Calculations on ordered W0.5Mo0.5Rh in I4/mmm, No. 139 with rMS-RPBEl yield a formation energy of -0.21 eV/atom. With SevenNet-0 (machine-learned potential), we obtain for ringwoodite (magnesium orthosilicate) a formation energy of -2.78 eV/atom. When it is measured, the formation enthalpy is -2133 kJ/mol (γ, 298 K). Calculations on the Mn-Zn-Ga-Pb compound Mn4Zn3GaPb4 in Amm2, No. 38 with DFT (PBEsol) (remark: not the ground state) yield a formation energy of 0.20 eV/atom. With DFT (PBEsol), we obtain for LiBSiO4 in I-4 a formation energy of -2.67 eV/atom. With TPSS, we obtain for the Pt-Ag compound PtAg in P-6m2, No. 187 a formation energy of -0.04 eV/atom. Calculations on the hafnium palladium phosphide HfPd2P2 in P-3m1, No. 164 with SevenNet-0 (machine-learned potential) yield a formation energy of -0.88 eV/atom. Calculations on Ca4BiTeSBr in I-4m2, No. 119 with hybrid DFT (HSE06) yield a formation energy of -1.71 eV/atom. Calculations on HfCuGe in P63/mmc with hybrid DFT (HSE06) yield a formation energy of -0.51 eV/atom.